First-principles data

| crystal | space group | system | method | distance from the Cu atom to its nearest neighbour, As (charge 0) [Å] | displacement of the Cu atom from the lattice site (charge 0) [Å] | distance from the Cu atom to its nearest neighbour, As (charge -1) [Å] | displacement of the Cu atom from the lattice site (charge -1) [Å] | distance from the Cu atom to its nearest neighbour, As (charge -2) [Å] | displacement of the Cu atom from the lattice site (charge -2) [Å] |
|---|---|---|---|---|---|---|---|---|---|
| Ga7AlAs8 | F-43m | Cu on Ga's site, an ordered alloy, on the 4a site with 4 As neighbours at a mean 2.46 Å | DFT (r2SCAN) | 2.35 | 0.00 | 2.36 | 0.03 | 2.34 | 0.02 |
| Al4Sb3As | P-43m, No. 215 | Al-site Cu, alloy with ordered site occupancies | hybrid DFT (HSE06) | 2.38 | 0.16 | 2.41 | 0.10 | 2.41 | 0.06 |